With PBE+D3, we obtain for SrPb [Cmcm] (+2% uniaxial strain along [100], other dimensions held) a N(E) within ~0.2 eV of E_F of 0.439 states/eV per atom, a mean Fermi speed of 4.431 10⁵ m/s, a strain-induced change in total energy of 2.410 meV atom⁻¹ and an axial stress under uniaxial loading (tensile positive) of 1.088 GPa.

With DFT (LDA), we obtain for RbSn2P3O12 [R-3] (+0.8% uniaxial strain along [0001]) a calculated bandgap energy of 3.5 eV.